Simulation summary

formula; case; theory; remark; potential energy change ΔE_pot from the resting slab and far-off projectile [eV]
uncovered (-111) face of HfO2 in the monoclinic phase; one impact of a neutral 25 eV O atom, normal incidence, impact line 0.80 Å from an O atom 1.2 Å below the top and 1.59 Å from a Hf atom 1.2 Å below the top, slab at 0 K, at peak force on the projectile; RPBE on r²SCAN geometries; "not checked against measurements; one trajectory, not a mean"; 8.20
pristine copper (111) surface; one impact of a neutral 50 eV Ar atom, incident angle 75° (0° = normal), undeflected path 1.76 Å from one Cu and 1.16 Å from a second, both in the topmost layer, sample at 0 K, frame with the highest force on the projectile; RPBE on r²SCAN geometries; "not checked against measurements; one trajectory, not a mean"; 4.75
chlorine-terminated germanium (100) in the 2×1 reconstruction (one Cl at each end of every dimer); one impact of a neutral 25 eV Ar atom, normal incidence aimed 0.90 Å from Cl and 0.65 Å from Ge, the first 2.0 Å above the top and the second at the top, slab at 0 K, at F_max on the projectile; RPBE on r²SCAN geometries; "not checked against measurements; one trajectory, not a mean"; 10.36
clean TiN(100) surface; one impact of a neutral 25 eV Ar atom, incidence 0° from the normal, target 0.1 Å from the outermost atom, N, straight path 0.10 Å from N at the top and 0.10 Å from Ti located 2.2 Å below the top, T_slab = 0 K, at the projectile's maximum-force instant; r²SCAN+rVV10 on r²SCAN geometries; "not checked against measurements; one trajectory, not a mean"; 9.75
p(2×1)-O/Mo(110) with O at 0.5 ML in 3-fold hollow sites; one impact of a neutral 25 eV Xe atom, incident along the normal, on a line that passes 0.97 Å from Mo 0.1 Å below the top and 1.70 Å from Mo at the top, slab at 0 K, at the moment of the greatest force on the projectile; r²SCAN+rVV10 on r²SCAN geometries; "not checked against measurements; one trajectory, not a mean"; 10.82
Si(100)-(2×1), with one F on each dimer atom; one impact of a neutral 25 eV Kr atom, incident along the normal, aimed at a point 0.1 Å from the highest Si atom, on a line that passes 0.59 Å from F 1.5 Å above the top and 0.10 Å from Si at the top, slab at 0 K, at the moment of the greatest force on the projectile; r²SCAN+rVV10 on r²SCAN geometries; "not checked against measurements; one trajectory, not a mean"; 5.54